Computed values

[r²SCAN with spin–orbit coupling] C7H9NO4S [P-1]: r2SCAN+SOC band gap = 3.86 eV
[r²SCAN with spin–orbit coupling] RbBa3SbO6 [R-3c]: r2SCAN+SOC band gap = 3.28 eV
[r²SCAN with spin–orbit coupling] CsCN7 [P212121]: r2SCAN+SOC band gap = 3.65 eV
[r²SCAN with spin–orbit coupling] rhombohedral RbBiSe₂O₈ [R-3]: r2SCAN+SOC band gap = 3.39 eV
[r²SCAN with spin–orbit coupling] triclinic C₉H₈N₂O₆ [P-1]: r2SCAN+SOC band gap = 2.11 eV
[r²SCAN with spin–orbit coupling] tetragonal NbMg₃₀CuO₃₂ [P4/mmm]: r2SCAN+SOC band gap = 0.47 eV
[r²SCAN with spin–orbit coupling] Y2(SO4)3 [Pbcn]: r2SCAN+SOC band gap = 6.53 eV
[r²SCAN with spin–orbit coupling] orthorhombic rubidium trisulfide (Rb₂S₃) [Cmc2₁]: r2SCAN+SOC band gap = 1.61 eV
[r²SCAN with spin–orbit coupling] MgSbS2Cl [C2/m]: r2SCAN+SOC band gap = 2.27 eV
[r²SCAN with spin–orbit coupling] trigonal Cs₃TlSe₂O₆ [P-3m1]: r2SCAN+SOC band gap = 2.85 eV
[r²SCAN with spin–orbit coupling] BiF3 [Imm2]: r2SCAN+SOC band gap = 4.63 eV
[r²SCAN with spin–orbit coupling] orthorhombic indium tantalate (InTaO₄) [Pbcn]: r2SCAN+SOC band gap = 3.66 eV